Calculated properties

r2SCAN meta-GGA predicts that Bi4Pd4Zr3 (I-42m) (at 300 K) has a 100 × F_cubic/F_harmonic at classical thermal displacements of 16, a percent of heat-carrying phonon scattering due to four-phonon processes of 4 and a Wigner coherence term as a percentage of total κ_L of 1.

r2SCAN+rVV10 gives Al4GaSb5 (Imm2) (at 300 K) a 100 × F_cubic/F_harmonic at classical thermal displacements of 17, a percent of heat-carrying phonon scattering due to four-phonon processes of 16 and a Wigner coherence term as a percentage of total κ_L of 0.00.

r2SCAN+U predicts that BaV(SO4)2 (R-3) (at 600 K) has a 100 × F_cubic/F_harmonic at classical thermal displacements of 18, a percent of heat-carrying phonon scattering due to four-phonon processes of 19 and a Wigner coherence term as a percentage of total κ_L of 24.

r2SCAN+U gives Mn2ZrGe4O12 (P4/nbm) (at 600 K) a 100 × F_cubic/F_harmonic at classical thermal displacements of 20, a percent of heat-carrying phonon scattering due to four-phonon processes of 11 and a Wigner coherence term as a percentage of total κ_L of 35.

r2SCAN+rVV10 predicts that Ca2TeSe (R-3m) (at 600 K) has a 100 × F_cubic/F_harmonic at classical thermal displacements of 26, a percent of heat-carrying phonon scattering due to four-phonon processes of 16 and a Wigner coherence term as a percentage of total κ_L of 4.

r2SCAN meta-GGA gives Na5PaS5 (C2/m) (at 300 K) a 100 × F_cubic/F_harmonic at classical thermal displacements of 21, a percent of heat-carrying phonon scattering due to four-phonon processes of 11 and a Wigner coherence term as a percentage of total κ_L of 8.

r2SCAN meta-GGA gives FeSi (Pm-3m) (at 300 K) a 100 × F_cubic/F_harmonic at classical thermal displacements of 13, a percent of heat-carrying phonon scattering due to four-phonon processes of 7 and a Wigner coherence term as a percentage of total κ_L of 0.00.

r2SCAN+rVV10 predicts that Ga4CdSb4Se (R3m) (at 600 K) has a 100 × F_cubic/F_harmonic at classical thermal displacements of 26, a percent of heat-carrying phonon scattering due to four-phonon processes of 30 and a Wigner coherence term as a percentage of total κ_L of 3.

r2SCAN meta-GGA predicts that YLaO2Te (I4mm) (at 300 K) has a 100 × F_cubic/F_harmonic at classical thermal displacements of 15, a percent of heat-carrying phonon scattering due to four-phonon processes of 11 and a Wigner coherence term as a percentage of total κ_L of 2.

r2SCAN meta-GGA predicts that NaCl-type NaH (at 300 K) has a 100 × F_cubic/F_harmonic at classical thermal displacements of 23, a percent of heat-carrying phonon scattering due to four-phonon processes of 28 and a Wigner coherence term as a percentage of total κ_L of 1.

r2SCAN+rVV10 gives ZrSe2 (R-3m) (at 300 K) a 100 × F_cubic/F_harmonic at classical thermal displacements of 18, a percent of heat-carrying phonon scattering due to four-phonon processes of 9 and a Wigner coherence term as a percentage of total κ_L of 1.

r2SCAN meta-GGA gives BaSiP2O8 (C2/m) (at 300 K) a 100 × F_cubic/F_harmonic at classical thermal displacements of 12, a percent of heat-carrying phonon scattering due to four-phonon processes of 11 and a Wigner coherence term as a percentage of total κ_L of 6.

r2SCAN meta-GGA gives LiNaS (P4/nmm) (at 300 K) a 100 × F_cubic/F_harmonic at classical thermal displacements of 21, a percent of heat-carrying phonon scattering due to four-phonon processes of 20 and a Wigner coherence term as a percentage of total κ_L of 5.

r2SCAN+rVV10 predicts that Ge3SeS2 (P2_1/m) (at 300 K) has a 100 × F_cubic/F_harmonic at classical thermal displacements of 19, a percent of heat-carrying phonon scattering due to four-phonon processes of 16 and a Wigner coherence term as a percentage of total κ_L of 7.

r2SCAN+U predicts that Ni3(AsO4)2 (P-1) (at 300 K) has a 100 × F_cubic/F_harmonic at classical thermal displacements of 15, a percent of heat-carrying phonon scattering due to four-phonon processes of 13 and a Wigner coherence term as a percentage of total κ_L of 8.

r2SCAN+rVV10 gives SnBi4Se7 (P-3m1) (at 300 K) a 100 × F_cubic/F_harmonic at classical thermal displacements of 21, a percent of heat-carrying phonon scattering due to four-phonon processes of 7 and a Wigner coherence term as a percentage of total κ_L of 17.